DFT results

r²SCAN+rVV10 run on Fm-3m NdSb(100) on P63/mmc Zn(0001) finished: W_sep = 0.95 J/m², closest atomic contact across the interface = 2.68 Å, work function difference (NdSb minus Zn) = -0.24 eV
r²SCAN+rVV10 run on BP(110) with an Y2O3(110) overlayer finished: W_sep = 1.04 J/m², closest atomic contact across the interface = 1.44 Å, interface dipole barrier = -2.46 eV
r²SCAN+rVV10 run on P-3m1 CaMg2As2(10-11) on I41/amd Mg2NF(001) finished: W_sep = 1.15 J/m², closest atomic contact across the interface = 2.12 Å, interface dipole barrier = 0.38 eV
r²SCAN+rVV10 run on BeO(11-20) with an AuZn(110) overlayer (remark: this method failed a lab check: work of separation) finished: W_sep = 0.44 J/m²
r²SCAN+rVV10 run on NaLuS2(10-14) with a Co2FeAl(100) overlayer (remark: this method failed a lab check: work of separation) finished: W_sep = 1.28 J/m²
r²SCAN+rVV10 run on Cu3Ge(100) with a LaRu2(111) overlayer finished: W_sep = 2.49 J/m², closest atomic contact across the interface = 2.54 Å, work function difference (LaRu2 minus Cu3Ge) = -2.13 eV
r²SCAN+rVV10 run on interface between Ir(001) and BaO-ended cubic perovskite-structured BaZrO3(001) (remark: this method failed a lab check: a work of adhesion's change between two substrates) finished: W_sep = 1.31 J/m², adhesion energy Wad (capped at twice the metal's surface energy) = 1.31 J/m², wetting angle θ = 129 deg
r²SCAN+rVV10 run on SrTe(100) with a MgSe(100) overlayer finished: W_sep = 0.36 J/m², closest atomic contact across the interface = 2.99 Å, interface dipole barrier = 0.29 eV
r²SCAN+rVV10 run on Ba2PbO4(112) with an InSiTe3(0001) overlayer finished: W_sep = 0.73 J/m², closest atomic contact across the interface = 1.60 Å, interface dipole barrier = 0.84 eV
r²SCAN+rVV10 run on Pb2O3(10-2) with a Ti3Al(10-10) overlayer (remark: this method failed a lab check: work of separation) finished: W_sep = 4.78 J/m²
r²SCAN+rVV10 run on TiSi2(010) (Cmcm) with a TiB2(0001) overlayer finished: W_sep = 5.44 J/m², closest atomic contact across the interface = 2.55 Å, work function difference (TiB2 minus TiSi2) = -0.37 eV
r²SCAN+rVV10 run on interface between Sr(111) and TiSi-ended Mn5Si3-structured Ti5Si3(10−11) finished: W_sep = 1.78 J/m², adhesion energy Wad (capped at twice the metal's surface energy) = 0.86 J/m², wetting angle θ = 0 deg, interfacial distance = 2.06 Å